Simulation summary

Calculations on wurtzite-type AlN with calcium substituted on 8.33% and hafnium on 8.33% of the cation sites (zero external stress, random alloy modelled by one Al₄₀Ca₄Hf₄N₄₈ SQS) with PBEsol (remark: the same calculation in HSE06 missed its lab check) yield a theoretical band-gap energy (counting any defect levels) of 2.48 eV.
Calculations on *BBr₃ → *BBr₂ + *Br over W(110) with harmonic transition-state theory on rev-vdW-DF2 (remark: this method missed its lab check on barriers; the saddle is mainly another motion than the bond's breaking) yield a base-10 logarithm of the forward reaction rate constant in s⁻¹ at 200 °C of 11.6, a base-10 logarithm of the forward reaction rate constant in s⁻¹ at 300 °C of 11.7, a base-10 logarithm of the forward reaction rate constant in s⁻¹ at 400 °C of 11.8, a log10 of the reverse rate constant in s⁻¹ at 300 °C, per site at unit coverages of -13.8 and a log10 of the probability of reaction per surface impingement from the gas at 300 °C of 0.0.
With r²SCAN, we obtain for an O atom (bonded to 1 In, 1 Ga and 1 Zn at 1.83 to 2.09 Å) in amorphous InGaZnO4 (cooled at 270 K/ps) (defect-free, quenched sample 8) (remark: such values missed their lab check; a learned potential made the glass) a ¹⁷O QCC (C_Q) of 5.21 MHz and a quadrupole asymmetry parameter η of 0.28.
Calculations on single Sr atom on freestanding 1H-WS₂ monolayer with an S divacancy formed by removing the top and bottom S atoms of one column with rev-vdW-DF2 on r2SCAN+rVV10 geometries (remark: not checked against measurements) yield a permeation barrier across the sheet, referenced to the landing site of 8.33 eV.
Calculations on the etch step (*O)3SiF + PF5(g) → (*O)2SiF2 + *OPF4 (PF5 breaking the Si-O back bond) on (101)-oriented α-cristobalite SiO₂ with 4.9 single surface silanol groups per square nanometer (in-plane cell area of 1.63 nm²) with r2SCAN+rVV10 yield a pre-reaction highest occupied energy level of the slab with respect to vacuum of -8.21 eV, an E_LUMO (slab, before reaction, vs. vacuum) of -1.53 eV and a change Δp in the outward component of the cell's electric dipole moment from the starting surface to the activated complex of -0.18 e Å.
Calculations on a Zn atom (neighbours O at 1.87, 1.87 and 2.07 Å; H at 1.81 Å; nearest metal In at 2.93 Å; 1.81 Å from the defect) at an O vacancy holding one H (charge +1; as H on metal; the missing O was bonded to 3 In and 1 Zn; nearest metals Zn at 1.9 Å, In at 2.2 Å, In at 2.3 Å, In at 2.7 Å and Zn at 3.6 Å) in amorphous multicomponent oxide with In, Ga and Zn cations in a mole ratio of 1:1:2 with r²SCAN (remark: such values missed their lab check; a learned potential made the glass; includes a lasting rearrangement of the glass) yield a nuclear quadrupole coupling constant C_Q of ⁶⁷Zn of -40.1 MHz and a quadrupole asymmetry parameter η of 0.75.
Calculations on a neutral Cl atom interacting with a neutral Ni atom in vacuum (pair energy minus the sum of the isolated-atom energies, lowest state found) with scalar-relativistic CCSD(T) (remark: not checked against measurements) yield a pair potential V(r) at r = 1.8 Å of -3.002 eV.
Calculations on CH3C(C)C(CH2)O adsorbed on Ru(0001) with rev-vdW-DF2 (remark: this method missed its lab check) yield a formation energy taking CH₄(g), H₂O(g) and H₂(g) as reference states of 3.81 eV.